[PBEsol] orthorhombic manganese monoboride (Cmcm, no. 63), substitutional carbon impurity at the boron site, 12.5% C doping: mean density of states in a window of roughly ±0.4 eV centred on EF = 0.634 states/eV per atom, spin polarization P close to the Fermi level = 17.07 %, total spin moment ms of the cell = 13.04 μ_B, maximum spin magnetic moment on a single atom = 1.672 μ_B
[r²SCAN] hexagonal Hf₃Zr₃GaBi₂ (P6̄2m, no. 189): atomic volume = 22.3 Å³/atom
[PBEsol] Ni₃Ge, slab model of the (100) surface, ca. 9 Å thick, outermost nickel exchanged for palladium: work function φ = 4.97 eV
[r²SCAN] tetragonal TiNb₂Ga₄ (101) (I4/mmm, no. 139), slab thickness = 8.4 Å: mean nearest-neighbour (NN) spacing = 2.661 Å, slab thickness between the outermost nuclei = 6.684 Å, separation of the closest pair of atoms = 2.622 Å
[HSE06] AgCdInS3 (Cm), (010) surface, 6.1 Å film: calculated bandgap energy = 2.24 eV
[PBEsol] triclinic CoPt₂Cu₄ (P1, no. 1): atomic volume = 12.4 Å³/atom
[r²SCAN] orthorhombic perovskite potassium niobate, neutral interstitial oxygen, 30-atom supercell: maximum host-atom displacement = 0.849 Å
[r²SCAN] monoclinic Cu₄ZnAl (010) (C2/m, no. 12), slab thickness = 7.0 Å: mean nearest-neighbour (NN) spacing = 2.512 Å, slab thickness between the outermost nuclei = 5.194 Å, separation of the closest pair of atoms = 2.504 Å
[rMS-RPBEl] cubic CaLaPdAu (110) (F4̄3m, no. 216), slab thickness = 10.2 Å: mean density of states in a window of roughly ±0.2 eV centred on EF = 0.791 states/eV per atom
[LDA] rhombohedral BiSb₂Te₄ (R3̄m, no. 166): min. optical phonon freq. at Γ (imag. as negative) = 48.67 1/cm
[PBEsol] 4H-silver (P6₃/mmc, no. 194), substitutional sodium impurity (site 1 of 2), 1 out of 36: mean density of states in a window of roughly ±0.4 eV centred on EF = 0.282 states/eV per atom
[WC] kesterite-type copper zinc germanium selenide (remark: doubtful: it includes the strain energy of another functional's geometry): enthalpy of formation = -0.26 eV atom⁻¹